Computed values

With PBEsol+SOC, we obtain for the strontium rhenium fluoride SrReF6 [R-3m, rhombohedral] (on the lattice of BaReF6) a magnetization M of 0.36 μ_B/atom.
With PBEsol+SOC, we obtain for the magnesium manganese oxide Mg6MnO8 [Fm-3m, cubic] (-1% uniaxial strain along [001]) a magnetization M of 0.20 μ_B/atom.
With DFT (r2SCAN), we obtain for CoRu5Sn6 [C2/m] (+1.2% biaxial strain in the (001) plane) a magnetization M of 0.40 μ_B/atom.
With r2SCAN+SOC, we obtain for intermetallic FePd2Cu [I4/mmm, tetragonal] (spins parallel) a magnetization M of 0.96 μ_B/atom.
With DFT (r2SCAN), we obtain for the molybdenum manganese tin carbide Mo3MnSn2C2 [P3m1, trigonal] (on the lattice of Mo3MnGa2C2) a magnetization M of 0.17 μ_B/atom.
Calculations on intermetallic Fe4Ni5 [I4/mmm, tetragonal] with DFT-LDA yield a magnetization M of 1.54 μ_B/atom.
Calculations on intermetallic AgNi [P4/mmm, tetragonal] with DFT (PBEsol) yield a magnetization M of 0.15 μ_B/atom.
With DFT (r2SCAN), we obtain for intermetallic Mn3Fe2Co2 [Fmmm, orthorhombic] (+0.8% uniaxial strain along [001]) a magnetization M of 2.88 μ_B/atom.
With hybrid DFT (HSE06), we obtain for the zirconium molybdenum selenide Zr3MoSe6 [R-3, rhombohedral] a magnetization M of 0.18 μ_B/atom.
With OFR2, we obtain for the calcium molybdenum fluoride CaMoF6 [Fm-3m, cubic] a magnetization M of 0.25 μ_B/atom.
Calculations on intermetallic RhCo2 [Fd-3m, cubic] with DFT (r2SCAN) yield a magnetization M of 1.62 μ_B/atom.
Calculations on Heusler AlCo2Ti (+3% uniaxial strain along [001]) with hybrid DFT (HSE06) (remark: doubtful) yield a magnetization M of 0.25 μ_B/atom. Experimentally, unstrained AlCo2Ti (L2_1 Heusler, Fm-3m) has a saturation moment per atom of 0.185 μB.
Calculations on the calcium cerium palladium arsenide CaCePd2As2 [Pmma, orthorhombic] (-2.4% uniaxial strain along [001]) with DFT (r2SCAN) yield a magnetization M of 0.11 μ_B/atom.
Calculations on the indium tin chromium chloride InSnCrCl6 [P3, trigonal] (+1.5% shear strain between [1-100] and [11-20]) with r2SCAN+rVV10 yield a magnetization M of 0.33 μ_B/atom.
With r2SCAN-L, we obtain for intermetallic FePt6Au [P4/mmm, tetragonal] a magnetization M of 0.57 μ_B/atom.
With mBEEF, we obtain for MoK2Br5I [I4mm, tetragonal] a magnetization M of 0.22 μ_B/atom.